DFT results

Mo4CH2 (Pbam), (010) surface / DFT-PBEsol / surface energy 2.6 J/m²
La5GdO8 (P3m1, No. 156), (11-20) face / DFT (r2SCAN) / surface energy 1.0 J/m²
FeNi4 (I4/m, No. 87), (2 3 1) face / DFT (r2SCAN) / surface energy 2.4 J/m²
Cr2O3 (R-3c), (0001) surface / r²SCAN+U / surface energy 1.9 J/m²
NbPO5 (C2/c, No. 15), (0 0 1) face / DFT (r2SCAN) / surface energy 0.5 J/m²
TiNb3N4 (Pm-3m, No. 221), (1 1 0) face / DFT (r2SCAN) (remark: perhaps lowered by a distortion) / surface energy 1.8 J/m²
Mn2Pd4As (P-4m2, No. 115), (1 1 2) face / DFT (r2SCAN) / surface energy 1.1 J/m²
Ti2Mn3Al (C2/m, No. 12), (1 0 0) face / DFT (r2SCAN) / surface energy 2.1 J/m²
Cr6SbSe5 (P-62m, No. 189), (11-20) face / r²SCAN+rVV10 / surface energy 0.8 J/m²
orthorhombic BaCeO3 (Pnma, No. 62), (0 1 0) face / DFT (r2SCAN) / surface energy 0.8 J/m²
MnFe2O4 (R-3, No. 148), (11-20) face / r²SCAN+U / surface energy 1.0 J/m²
Nb8Mn12Be3Al (P2/m, No. 10), (0 0 1) face / DFT (r2SCAN) / surface energy 2.3 J/m²
AlBrF4 (P21/c, No. 14), (1 0 0) face / DFT (r2SCAN) / surface energy 0.4 J/m²
K7Ti8Te16 (R-3m, No. 166), (10-11) face / r²SCAN+rVV10 / surface energy 0.4 J/m²
FeMoCl6 (P-31m), (11-21) surface / r²SCAN+U+rVV10 (remark: may be polar) / surface energy 0.3 J/m²
W4Al (I4/m, No. 87), (1 0 0) face / DFT (r2SCAN) / surface energy 3.3 J/m²